Calculated properties

crystal & symmetry & case & functional & electron affinity (EA) [eV] \\
\hline
GeTe & - & 2D slab & vdW-DF3-opt2 & 3.80 \\
rhombohedral Cd2Zn3S3Se2 (11-20) surface & R3m & thickness t = 6.0 Å & HSE & 3.58 \\
monoclinic Pb5S3Se2 (100) surface & C2/m & thickness t = 12.2 Å & HSE & 3.76 \\
In2PbF4 & I4/mmm & sheet, 4 layers & r²SCAN & 3.58 \\